Simulation summary

Calculations on tetragonal YLuNi2Sb2 (P-4m2) (superlattice with a 2 + 2 repeat) with r²SCAN yield an E_f of -0.98 eV/atom.